Computed values

Cu [Fm-3m], vacancy-mediated jump of one Ga solute atom into an adjacent vacant Cu site, 2.53 Å jump with fractional vector 0, 0.5, 0.5 by RPBE (remark: not checked against measurements) => energy barrier 0.44 eV
InGaZnO4 [P2/m], Hf on In's site next to interstitial O, Ga and Zn ordered in rows, charge 0, spin 1/2, on the In site with 6 O at a mean 2.19 Å, about Cs symmetry, nucleus: In with 6 O at 2.08 to 2.31 Å, 2.08 Å from the atom with the most spin, mean of 2 alike by PBEsol on HSE06 geometries (remark: this charge is never the stable one) => quadrupole coupling eQVzz/h of ¹¹⁵In 233 MHz, net spin on the atom (in its Voronoi cell) -0.003 electrons
CuAu-I ordered InGaAs2 [P-4m2], Mn migration by the interstitial mechanism, an ordered alloy, path: the lowest for long-range travel within one plane, charge +2 by HSE06 hybrid DFT (remark: not checked against measurements) => migration barrier 0.78 eV, migration volume (positive if pressure raises the barrier) 3.1 Å³, slope of the migration barrier with tensile biaxial strain in the (001) plane -16 meV/%, slope of the migration barrier with tensile strain under uniaxial stress along [100] of the tetragonal cell (minimum over orientations) -9 meV/%, slope of the migration barrier with tensile strain under uniaxial stress along [100] of the tetragonal cell (maximum over orientations) -7 meV/%
amorphous indium gallium zinc oxide with an atomic ratio of In:Ga:Zn = 5:1:6, Zn atom (bonded to 6 O; to 5 O without the defect; 3.54 Å from the defect) at an O vacancy (charge 0; the missing O was bonded to 2 In, 1 Ga and 1 Zn; nearest metals Ga at 1.6 Å, In at 1.8 Å, Zn at 2.3 Å, In at 2.7 Å and In at 3.5 Å) by HSE06 on r²SCAN geometries (remark: such values missed their lab check; a learned potential made the glass) => quadrupole coupling C_Q of ⁶⁷Zn -22.9 MHz
CHCHCHCHC(ads) → CHCHCHC(ads) + CH(ads) on mixed-terminated (Al/Ni) NiAl(110) by rev-vdW-DF2 => C-C distance in the transition state (breaking bond) 1.98 Å, magnitude of the transition state's imaginary frequency (rigid slab) 402 cm-1, net Bader charge on the adsorbate in the transition state -2.77 e, zero-point correction to the forward barrier -0.08 eV
N(CH3)3 adsorbed on Al-terminated Al3Ta(110) by detailed balance with unit sticking on optB88-vdW//rev-vdW-DF2 (remark: the same calculation in rev-vdW-DF2 missed its lab check on binding energies) => log10 of the desorption rate constant in s⁻¹ (200 °C) 5.6, log10 of the desorption rate constant in s⁻¹ (300 °C) 7.4, log10 of the desorption rate constant in s⁻¹ (400 °C) 8.7
gas-phase oxidative-addition pathway from Ni(CO)3 + SiH2Cl2 to Ni(SiH2Cl)Cl(CO)3 by ωB97X-D3(BJ) (remark: a species has a lower, rearranged form; the path may end in a higher isomer of the product) => reaction entropy at 298 K and 1 bar -158.4 J/(mol K), zero-point contribution to the reaction enthalpy 3.2 kJ/mol
amorphous indium gallium zinc oxide with an atomic ratio of In:Ga:Zn = 4:2:3, O atom (bonded to 1 In and 2 Ga at 1.87 to 2.09 Å), defect-free, quenched sample 4 by HSE06 on r²SCAN geometries (remark: such values missed their lab check; a learned potential made the glass) => quadrupole coupling C_Q of ¹⁷O 4.63 MHz